Formula; Case; Functional; Remark; Eb of the pristine domain wall (same wall area) [eV]
Hf_Al substitutional defect at the 180° DW on (101̄0) in wz-AlN; zigzag IDB* kept flat while moving past a defect of charge +1, one per 93 Å² of wall, crystal biaxially strained by +2% in the basal plane; r2SCAN+rVV10; not checked against measurements; 2.525
180° domain wall on (010) in ferroelectric orthorhombic Pca2_1 Hf₀.₅Zr₀.₅O₂ with Al substituted for Hf at the wall; with the tetragonal pattern reversed and the polar layers in register, which is locally Pbca, cations ordered in planes that alternate along c, at +1% biaxial strain across the polar axis, charge -1, defect at (0, 0, 0) of the non-polar parent's cell, one defect per 53 Å² of wall, wall moving with oxygen crossing the cation plane; LDA on r2SCAN+rVV10 geometries; not checked against measurements; 0.783
Gd substituting for Hf paired with an O vacancy at the 180° domain wall on (010) in polar orthorhombic (Pca2₁) HfO₂; for a complex in the +1 charge state at (0, 0, 0) and (0.25, -0.25, 0.25) of the nonpolar parent cell, one per 53 Å² of wall, 3-fold oxygen site, tetragonal distortion inverted, polar layers in registry, Pbca-like wall advancing as O moves through the cation plane; PBEsol on r2SCAN+rVV10 geometries; not checked against measurements; 0.806
Cd_Al substitutional defect at the 180° DW on (101̄0) in wz-AlN; IDB* (zigzag) domain wall, total defect charge q = -1, one per 93 Å² of wall area, no bowing or kinks during wall motion; LDA on r2SCAN+rVV10 geometries; not checked against measurements; 2.976
La in place of Hf paired with a vacancy of O at the 180° domain wall on (100) in polar orthorhombic (Pca21) HfO2; with the tetragonal pattern kept and the polar layers in register, charge +1, defect at (0, 0, 0) and (0.25, -0.25, -0.25) of the non-polar parent's cell, 3-fold O site, one defect per 51 Å² of wall, wall moving with oxygen staying in its cation tetrahedron; HSE06 on r2SCAN+rVV10 geometries; "not checked against measurements; depends on the cell's width"; 0.337
Sc substituting for Al paired with O substituting for N at the 180° domain wall on (101̄0) in wurtzite AlN; zigzag IDB* wall, defect with q = +1 at (0.333, 0.667, 0) + (0.667, 0.333, 0) (non-polar parent cell, fractional), A_wall = 93 Å² per defect, flat-wall switching path; r2SCAN on r2SCAN+rVV10 geometries; not checked against measurements; 3.110
a proton bound to O at the 180° domain wall on (100) in tetragonal PbTiO3; with a and b clamped to SrTiO3, charge +1, defect at (0.5, 0.5, 0) of the non-polar parent's cell, one defect per 65 Å² of wall, wall moving held flat; LDA on r2SCAN+rVV10 geometries; "not checked against measurements; may not be converged with the cell's length"; 0.360
Y substituting for Hf paired with an O vacancy at the 180° domain wall on (010) in polar orthorhombic (Pca2₁) HfO₂; for a complex in the +1 charge state at (0, 0, 0) and (-0.25, -0.25, -0.25) of the nonpolar parent cell, one per 53 Å² of wall, 3-fold oxygen site, tetragonal distortion inverted, polar layers in registry, Pbca-like wall advancing as O moves through the cation plane; PBEsol on r2SCAN+rVV10 geometries; not checked against measurements; 0.806
ferroelectric Pca21 Hf₀.₅Zr₀.₅O₂ with the Y_Hf–V_O pair at a head-to-tail 90° (011) domain wall; a twin that exchanges b and c, by the operation (a,c,b), cations ordered in planes that alternate along a, charge +1, defect at (0, 0, 0) and (0.25, -0.25, -0.25) of the non-polar parent's cell, 3-fold O site, one defect per 75 Å² of wall, wall moving with oxygen staying in its cation tetrahedron; PBEsol on r2SCAN+rVV10 geometries; not checked against measurements; 0.068
Y substituting for Zr paired with an O vacancy at the 180° domain wall on (010) in polar orthorhombic (Pca2₁) ZrO₂; defect complex of charge +1 at (0, 0, 0) and (0.25, -0.25, -0.25) in the paraelectric parent cell, 3-coordinated O site, one per 54 Å² of wall, tetragonal pattern unreversed, polar layers unshifted, oxygen staying within its cation tetrahedron as the wall advances; r2SCAN+rVV10; not checked against measurements; 0.096
V_O at the 180° (010) domain wall in orthorhombic Pca2_1 Hf₀.₅Zr₀.₅O₂; with tetragonal displacements continuing across the wall and no slip of the polar layers, alternating cation planes normal to c, charge state +2, 3-fold coordinated oxygen site at (0.25, 0.75, 0.25) in reduced coordinates of the nonpolar parent, 53 Å² of wall per defect, wall motion keeping oxygen in its tetrahedral cation cage; HSE06 on r2SCAN+rVV10 geometries; not checked against measurements; 0.145
180° domain wall on (100) in ferroelectric orthorhombic Pca2_1 Hf₀.₅Zr₀.₅O₂ with H substituted for O at the wall; with the tetragonal pattern reversed and the polar layers in register, cations ordered in planes that alternate along c, charge +1, defect at (0.25, 0.75, 0.25) of the non-polar parent's cell, 3-fold O site, one defect per 51 Å² of wall, wall moving with oxygen crossing the cation plane; HSE06 on r2SCAN+rVV10 geometries; not checked against measurements; 0.106
Mg in place of Al paired with a vacancy of N at the 180° domain wall on (10-10) in wurtzite AlN; the zigzag inversion boundary IDB*, charge +2, defect at (0.333, 0.667, 0) and (0.333, 0.667, -0.5) of the non-polar parent's cell, one defect per 93 Å² of wall, wall moving held flat; r2SCAN+rVV10; not checked against measurements; 3.109
180° domain wall on (213̄0) in wurtzite-type GaN containing a N vacancy; IDB* model, kink interval 2½ cells, step mechanism: kink motion, charge: +3, wall area per defect: 87 Å²; r2SCAN+rVV10; not checked against measurements; 1.138
Ge_Al substitutional defect at the 180° DW on (101̄0) in wz-AlN; IDB* (zigzag) domain wall, total defect charge q = +1, one per 93 Å² of wall area, no bowing or kinks during wall motion; r2SCAN+rVV10; not checked against measurements; 3.109
Ti_Al substitutional defect at the 180° DW on (112̄0) in wz-AlN; armchair IDB, q = +1, 1 defect per 107 Å² of wall, rigid planar wall motion; PBEsol on r2SCAN+rVV10 geometries; not checked against measurements; 1.873